{"compound": "FeNi9Pt2", "space_group": "P4/mmm", "method": "r2SCAN", "states at Fermi level with spin-orbit coupling [per eV per atom]": 0.95, "cohesive energy with spin-orbit coupling [eV/atom]": 4.76}
{"compound": "Y6AuTe2", "space_group": "Pnma", "method": "r2SCAN+rVV10", "states at Fermi level with spin-orbit coupling [per eV per atom]": 0.64}
{"compound": "Ta2IrSe6", "space_group": "C2/m", "method": "r2SCAN+rVV10", "states at Fermi level with spin-orbit coupling [per eV per atom]": 0.17}
{"compound": "Tm5Pt4", "space_group": "Pnma", "method": "r2SCAN", "states at Fermi level with spin-orbit coupling [per eV per atom]": 0.63}
{"compound": "Mg2Pt2Al", "space_group": "C2/c", "method": "r2SCAN", "states at Fermi level with spin-orbit coupling [per eV per atom]": 0.22, "cohesive energy with spin-orbit coupling [eV/atom]": 4.32}
{"compound": "RhIr5", "space_group": "Cmmm", "method": "r2SCAN", "states at Fermi level with spin-orbit coupling [per eV per atom]": 0.88, "cohesive energy with spin-orbit coupling [eV/atom]": 6.22}
{"compound": "MgHfPt4Zn2", "space_group": "P4/mmm", "method": "r2SCAN", "states at Fermi level with spin-orbit coupling [per eV per atom]": 0.28, "cohesive energy with spin-orbit coupling [eV/atom]": 4.74}
{"compound": "LaIrAl2", "space_group": "Cmcm", "method": "r2SCAN", "states at Fermi level with spin-orbit coupling [per eV per atom]": 0.66, "cohesive energy with spin-orbit coupling [eV/atom]": 5.23}
{"compound": "LaGdSi2I2", "space_group": "P3m1", "method": "r2SCAN+rVV10", "states at Fermi level with spin-orbit coupling [per eV per atom]": 0.30}
{"compound": "ScCu5Sn2", "space_group": "P4/mmm", "method": "r2SCAN", "states at Fermi level with spin-orbit coupling [per eV per atom]": 0.32}
{"compound": "L12 TaCo3", "space_group": "Pm-3m", "method": "r2SCAN", "states at Fermi level with spin-orbit coupling [per eV per atom]": 0.67, "cohesive energy with spin-orbit coupling [eV/atom]": 5.43}
{"compound": "VO2Te", "space_group": "C2/m", "method": "r2SCAN+U+rVV10", "states at Fermi level with spin-orbit coupling [per eV per atom]": 0.31}
{"compound": "ScMgSn", "space_group": "Pnma", "method": "r2SCAN", "states at Fermi level with spin-orbit coupling [per eV per atom]": 0.57}
{"compound": "Sc4SnC2S", "space_group": "P-6m2", "method": "r2SCAN", "states at Fermi level with spin-orbit coupling [per eV per atom]": 0.19}
{"compound": "La7GeBi2N2", "space_group": "I4/mmm", "method": "r2SCAN+rVV10", "states at Fermi level with spin-orbit coupling [per eV per atom]": 0.76}
{"compound": "La3Au8Sn3", "space_group": "C2/m", "method": "r2SCAN", "states at Fermi level with spin-orbit coupling [per eV per atom]": 0.38}